Simulation summary

keatite (silica) in P43212, No. 96, Pd-for-Si substitution (Pd_Si) (site 1 of 2), 1 in every 12 substituted; DFT (PBEsol); net spin moment of the cell: 2 μB; largest spin moment on one atom: 0.718 μB
Ba2 La1 O6 Ta1 in C2/m, No. 12, Hf-for-La substitution (Hf_La), 1 in every 4 substituted; mTASK (remark: doubtful); net spin moment of the cell: 1.001 μB
cation-ordered rock-salt lithium orthoniobate, P-for-O substitution (P_O) (next to 3 Li and 3 Nb), 1 in every 16 substituted; DFT (PBEsol); net spin moment of the cell: 1 μB; largest spin moment on one atom: 0.297 μB
Al1 Cd1 Cu1 Te3 in Cm, No. 8, Mn-for-Cu substitution (Mn_Cu), 1 in every 6 substituted; r2SCAN+rVV10 (remark: doubtful: the moment doesn't fit the electron count, so bands are partly filled on this k-mesh); net spin moment of the cell: 4.25 μB; largest spin moment on one atom: 4.444 μB
Ba3 Hf1 O9 Sn2 in P-3m1, No. 164, Bi-for-Sn substitution (Bi_Sn), dopant: Bi, 16.7%; TASK; net spin moment of the cell: 0.999 μB; largest spin moment on one atom: 0.215 μB
K2Na2SSe in P4mm, neutral K vacancy (13-fold site), 24-atom cell; N12; net spin moment of the cell: 1 μB; largest spin moment on one atom: 0.121 μB
hexagonal Ga2S3 in P61, Ti substituting for Ga (site 1 of 2), 1 in 12; r2SCAN+rVV10; net spin moment of the cell: 1 μB; largest spin moment on one atom: 0.794 μB
ZnSbI in Cmcm, neutral I-on-Zn antisite, 30-atom cell; r2SCAN+D3(BJ) (remark: doubtful); net spin moment of the cell: 0.252 μB; largest spin moment on one atom: 0.042 μB
2H-cuprous aluminate in P63/mmc, No. 194, Zr-for-Cu substitution (Zr_Cu), 1 in every 8 substituted; mBEEF (remark: doubtful: the moment doesn't fit the electron count, so bands are partly filled on this k-mesh); net spin moment of the cell: 1.56 μB; largest spin moment on one atom: 0.568 μB
lithium azide in R-3m, No. 166, C-for-N substitution (C_N) (1-fold site), 1 in every 24 substituted; DFT (PBEsol); net spin moment of the cell: 0.999 μB; largest spin moment on one atom: 0.347 μB
Mg3 O14 P2 Pb3 Te1 in P321, No. 150, Ti-for-P substitution (Ti_P), 1 in every 4 substituted; DFT (PBEsol); net spin moment of the cell: 1 μB; largest spin moment on one atom: 0.159 μB
ordered Cd0.125Zn0.875Te in P3m1, No. 156, In-for-Zn substitution (In_Zn) (site 5 of 7), 1 in every 21 substituted; r2SCAN+D3(BJ) (remark: doubtful); net spin moment of the cell: 0.248 μB; largest spin moment on one atom: 0.064 μB